Simulation summary

amorphous Al2O3 with 7.2 OH per nm², reaction [C5H9O2]* + MoCl5 → Cl* + [C5H9O2]MoCl4 at a full inhibitor layer of pivalic acid (bound by tBuCOOH + OH* → C5H9O2* + H2O; 3.6 per nm²), less one molecule per cell,, 1.11 nm² cell, gas at 10 Pa by transition-state theory on r2SCAN+rVV10 (remark: not checked against measurements; from a constrained structure, not a true saddle; one patch of a glass that a learned potential made; the slab has a lower form; with estimated vibrations) -> log10 of net reaction events per site per second at 250 °C, disregarding competing reactions -7.0, log10 of net reaction events per site per second at 400 °C, disregarding competing reactions -6.0, log10 of net reaction events per site per second at 550 °C, disregarding competing reactions -5.3
SiO₂ (amorphous, 4.1 surface F per nm²), reaction RuO4 → RuO4 (which only trades O with the surface, and is left with no bond to it), 10 Pa gas pressure, 1.45 nm² cell by transition-state theory on HSE06-D3(BJ)//r2SCAN+rVV10 (remark: r2SCAN+rVV10 missed its lab check on sticking probabilities; a product has no bond to the surface, and might desorb; one patch of a glass that a learned potential made; other bonds change too; the slab has a lower form; with estimated vibrations) -> log10 of net reaction events per site per second at 150 °C, disregarding competing reactions -25.4, log10 of net reaction events per site per second at 250 °C, disregarding competing reactions -20.5, log10 of net reaction events per site per second at 350 °C, disregarding competing reactions -17.2, log10 of net reaction events per site per second at 450 °C, disregarding competing reactions -14.8
a-Si₃N₄ with 4.3 NH₂/nm² and 4.3 NH/nm², reaction N-H* + SnCl4 → N-SnCl3* + HCl, 10 Pa gas pressure, 1.16 nm² cell by transition-state theory on ωB97M-V//r2SCAN+rVV10 (remark: r2SCAN+rVV10 missed its lab check on sticking probabilities; its edge-sharing tetrahedra may be unusually reactive; one patch of a glass that a learned potential made; the saddle may be that of another motion; the slab has a lower form) -> log10 of net reaction events per site per second at 150 °C, disregarding competing reactions 3.8, log10 of net reaction events per site per second at 250 °C, disregarding competing reactions 4.1, log10 of net reaction events per site per second at 350 °C, disregarding competing reactions 4.1, log10 of net reaction events per site per second at 450 °C, disregarding competing reactions 4.0
bare W(110), reaction Mo(CO)6 → Mo(CO)5* + CO* at a full inhibitor layer of butylamine (bound by BuNH2 → C4H10N* + ½ H2; 6.1 per nm²), less one molecule per cell,, 1.48 nm² cell, gas at 10 Pa by transition-state theory on rev-vdW-DF2//r2SCAN+rVV10 (remark: not checked against measurements; from a constrained structure, not a true saddle; the inhibitors move aside, over an unknown barrier; the top may be a constrained point on the way into the layer; with estimated vibrations) -> log10 of net reaction events per site per second at 150 °C, disregarding competing reactions -35.7, log10 of net reaction events per site per second at 250 °C, disregarding competing reactions -29.3, log10 of net reaction events per site per second at 350 °C, disregarding competing reactions -24.9
amorphous HfO₂ film surface with an areal OH density of 6.7/nm², reaction O-H* + Ru(tmm)(CO)3 → O-Ru(CO)3(tmm·H)* (Ru(tmm)(CO)3 = tricarbonyl(trimethylenemethane)ruthenium) at a full inhibitor layer of ethanol (bound by EtOH + OH* → C2H5O* + H2O; 5.9 per nm²), less one molecule per cell,, 10 Pa gas pressure, 1.19 nm² cell by transition-state theory on optB88-vdW//r2SCAN+rVV10 (remark: not checked against measurements; from a constrained structure, not a true saddle; one patch of a glass that a learned potential made; the product can fall back, so it assumes a further step that takes 1 s; with estimated vibrations) -> log10 of net reaction events per site per second at 150 °C, disregarding competing reactions -28.2, log10 of net reaction events per site per second at 250 °C, disregarding competing reactions -25.6, log10 of net reaction events per site per second at 350 °C, disregarding competing reactions -23.8
clean (0001) facet of Ru, reaction MoO2Cl2 → MoOCl2* + O* at a full inhibitor layer of acetic acid (bound by AcOH → C2H3O2* + ½ H2; 7.6 per nm²), less one molecule per cell,, 10 Pa gas pressure, 1.57 nm² cell by transition-state theory on rev-vdW-DF2//r2SCAN+rVV10 (remark: not checked against measurements; an unconfirmed saddle; the adsorbed precursor is ionized, so this holds only at about one per cell; the product can fall back, so it assumes a further step that takes 1 s; with estimated vibrations) -> log10 of net reaction events per site per second at 250 °C, disregarding competing reactions -14.4, log10 of net reaction events per site per second at 400 °C, disregarding competing reactions -14.2, log10 of net reaction events per site per second at 550 °C, disregarding competing reactions -14.0
clean TiN(100) surface, reaction Ru(dmbd)(CO)3 → Ru(CO)3* + dmbd* (Ru(dmbd)(CO)3 = tricarbonyl(2,3-dimethylbutadiene)ruthenium) at a full inhibitor layer of ethanol (bound by EtOH → C2H5O* + ½ H2; 6.7 per nm²), less one molecule per cell,, 10 Pa gas pressure, 1.78 nm² cell by transition-state theory on optB88-vdW//r2SCAN+rVV10 (remark: not checked against measurements; a by-product's leaving isn't counted; a structure isn't fully relaxed; from a constrained structure, not a true saddle; its electronic state is in doubt; the product can fall back, so it assumes a further step that takes 1 s; with estimated vibrations) -> log10 of net reaction events per site per second at 150 °C, disregarding competing reactions -29.4, log10 of net reaction events per site per second at 250 °C, disregarding competing reactions -26.5, log10 of net reaction events per site per second at 350 °C, disregarding competing reactions -24.5